{"formula": "isolated slab with 8 metal-atom layers built from bulk ferroelectric Pca21 Hf₀.₅Zr₀.₅O₂ in the (011) orientation", "case": "spontaneous polarization along c, Hf and Zr on alternating atomic planes, 2:1 F-for-O exchange, 3 O replaced per 37 Å² of each surface", "xc": "r²SCAN+rVV10", "remark": "not checked against measurements", "mean bond length of F bound to 1 cation (at the polarization's negative face) [Å]": 1.89, "mean Bader charge of F bound to 1 cation (at the polarization's negative face) [e]": -0.66, "mean bond length of F bound to 2 cations (at the polarization's negative face) [Å]": 2.14, "mean Bader charge of F bound to 2 cations (at the polarization's negative face) [e]": -0.75, "mean bond length of F bound to 3 cations (at the polarization's negative face) [Å]": 2.28, "mean Bader charge of F bound to 3 cations (at the polarization's negative face) [e]": -0.78}
{"formula": "isolated slab with 5 metal-atom layers built from bulk ferroelectric Pca21 HfO₂ in the (111) orientation", "case": "polar axis: c, adsorbed HF: 1 per face, cell area: 45 Å²", "xc": "r²SCAN+rVV10", "remark": "not checked against measurements", "mean bond length of F bound to 1 cation (at the polarization's negative face) [Å]": 1.95, "mean Bader charge of F bound to 1 cation (at the polarization's negative face) [e]": -0.72, "mean bond length of O bound to 2 cations (at the polarization's negative face) [Å]": 1.98, "mean Bader charge of O bound to 2 cations (at the polarization's negative face) [e]": -1.26, "mean bond length of O bound to 3 cations (at the polarization's negative face) [Å]": 2.12, "mean Bader charge of O bound to 3 cations (at the polarization's negative face) [e]": -1.32}